HfZrMoSi2 [Cmmm] / HISS / density of states within about 0.4 eV of the Fermi energy 0.247 states/eV per atom / ΔE_mix vs. P4/mbm Hf₂MoSi₂ and P4/mbm Zr₂MoSi₂ -0.465 meV/atom
K₃NbSe₂Te₂ [Fmm2], (110) facet, d_slab = 12.1 Å / GGA-PBEsol / ionization energy 5.17 eV
magnesium zinc selenide (Mg₃ZnSe₄) [P4̄3m], antimony dopant on a selenium site (Sb_Se), substitution level 1/16 / SevenNet-0 (machine-learned potential) / energy of substitution 2.15 eV
intermetallic NiCu₃ [P6̄m2], (112̄0) facet, d_slab = 5.0 Å / PBEsol+DMFT / max. long-lived d moment (PM state) 0.575 μ_B / largest instantaneous d-electron local moment 1.012 μ_B / m*/m_band 2.263
NaTaBr6 [C2/m], sheet, 2 layers / HSE06+D3 / ionization energy 7.74 eV
intermetallic Mn₂Fe₂Co [R3m], (112̄0) facet, d_slab = 3.6 Å / GGA-PBEsol (remark: doubtful) / theoretical band gap 0.00 eV
Ge₅Si₅C₂ [P1], neutral missing carbon atom (v_C) (next to 1 Ge and 3 Si), periodic cell with 24 atoms / GGA-PBEsol / density of states within about 0.4 eV of the Fermi energy 0.216 states/eV per atom
intermetallic La₂PtNiZn₄ [Amm2] / HISS / density of states within about 0.4 eV of the Fermi energy 0.344 states/eV per atom